Simulation summary

PBEsol on HSE06 geometries predicts that zinc incorporated on the germanium sublattice in tetragonal germanium(IV) oxide (charge -1, spin 1/2, about D2h symmetry, nucleus: Ge with 6 O at 1.87 to 1.91 Å, 5.74 Å from the atom with the most spin, mean of 2 alike) (remark: not a gapped ground state in this method; the isotropic part lacks core polarization) has a ⁷³Ge isotropic HF parameter a of 0.61 MHz and a b(⁷³Ge) (hyperfine tensor with A∥ = a + 2b) of -0.01 MHz.